Computed values

Compound	System	Theory	Remark	Result
reaction Al(N(CH3)2)(MeCp)* → Al(N(CH3)2)* + (MeCp)* on Al/Sc-terminated Al3Sc(111)	-	rev-vdW-DF2	this method puts whole depositions too far uphill	reaction energy relative to isolated adsorbed species, without coadsorbate interactions -0.25 eV
gaseous SiH2(PH3)	name: dihydrido(phosphine)silicon	ωB97M-V//ωB97X-D3(BJ)	not checked against measurements	vertical IP 8.09 eV; AIE 7.48 eV; AEA 0.06 eV; first VDE of the corresponding monoanion 0.73 eV
HCl-induced splitting of Al(OH)₂(H₂O)-SbH₂ (AlSb model cluster) at its Al–Sb bond under aqueous conditions	reactants plus 3 explicit H2O, preformed etchant complex conc. 1 M, incoming group attaches to the metal first	PBE0-D3(BJ)/SMD//B3LYP-D4	this method missed its lab check; the change with temperature is unreliable; the metal has fewer neighbors than in many solids, so may react far more easily than its film; the metal may hold too few waters; ωB97M-V's barriers on metals are below measured ones	log₁₀(k_TST/s⁻¹) per bond (80 °C, [preassociated etchant] = 1 M) 6.9
Li–Au pair (neutral atoms, isolated)	spin treatment: unrestricted, state: lowest found	scalar-relativistic r2SCAN	-	⟨S**2⟩ at r = 0.4 Å 0.00; ⟨S**2⟩ at r = 0.45 Å 0.00; ⟨S**2⟩ at r = 0.5 Å 0.00; ⟨S**2⟩ at r = 0.6 Å 0.00; ⟨S**2⟩ at r = 0.7 Å 0.00; ⟨S**2⟩ at r = 0.8 Å 0.00